DFT results

Calculations on the complex formed by Se at the P position and a missing P atom (Se_{P}–v_{P}) in zinc-blende indium phosphide in F-43m (charge +1, spin 1/2, about C1 symmetry, nucleus: Se with 4 In at 2.67 to 3.10 Å, part of the defect, 6.17 Å from the atom with the most spin) with r2SCAN on HSE06 geometries (remark: this charge is never the stable one; the isotropic part lacks core polarization; in a test radical the isotropic part was over 25% off the all-electron value) yield a selenium-77 isotropic hfcc of 136 MHz and a uniaxial hyperfine parameter (A∥ − A_iso)/2 of selenium-77 of 4.89 MHz.

Calculations on the complex formed by S at a substitutional site and Se at a substitutional site (S_{Si}–Se_{Si}) in silicon-I (charge +1, spin 1/2, about C3v symmetry, nucleus: Se with 3 Si at 2.41 Å, part of the defect, 4.19 Å from the atom with the most spin) with DD-PBE0 on HSE06 geometries (remark: probably depends on the cell's size; sensitive to the k-mesh; the isotropic part lacks core polarization) yield a selenium-77 isotropic hfcc of 491 MHz and a uniaxial hyperfine parameter (A∥ − A_iso)/2 of selenium-77 of 4.73 MHz.